DFT results

antiperovskite Ti₃AlN(100)/c-BN(100) interface, fit 2 by r2SCAN+rVV10 with HSE06 band edges (remark: this method failed a lab check: a barrier's change between two metals on one substrate) -> n-type barrier height 2.30 eV, p-type barrier height 3.49 eV
I4/mmm In(110) on P2/c NiWO4(010) by r2SCAN+rVV10 with HSE06 band edges (remark: this method failed a lab check: a barrier's change between two metals on one substrate) -> n-type barrier height 0.978 eV, p-type barrier height 2.91 eV
fcc Al(110)/cubic SiGe(110) interface, fit 2 by r2SCAN+rVV10 with HSE06 band edges (remark: this method failed a lab check: a barrier's change between two metals on one substrate) -> n-type barrier height 0.756 eV, p-type barrier height 0.252 eV
Pm-3m HoTl(110) on Fm-3m CaF2(111), fit 4 by r2SCAN+rVV10 with HSE06 band edges (remark: this method failed a lab check: a barrier's change between two metals on one substrate; 4f levels left out) -> n-type barrier height 2.25 eV, p-type barrier height 7.24 eV
cubic TiN(100)/trigonal BaSb₂O₆(11-20) interface by r2SCAN+rVV10 with HSE06 band edges (remark: this method failed a lab check: a barrier's change between two metals on one substrate) -> n-type barrier height 1.21 eV, p-type barrier height 3.65 eV
cubic TaIr₃(100)/cubic SrTiO₃(100) interface by r2SCAN+rVV10 with HSE06 band edges (remark: this method failed a lab check: a barrier's change between two metals on one substrate) -> n-type barrier height 0.336 eV, p-type barrier height 3.00 eV
fcc Ag(110)/orthorhombic LaInO₃(100) interface by r2SCAN+rVV10 with HSE06 band edges (remark: this method failed a lab check: a barrier's change between two metals on one substrate) -> n-type barrier height 1.64 eV, p-type barrier height 2.71 eV
1L GeS supported on Al(111) by r2SCAN+rVV10 with HSE06 band edges (remark: this method failed a lab check: a barrier's change between two contacts, against spectra) -> n-type barrier height 0.890 eV, p-type barrier height 1.51 eV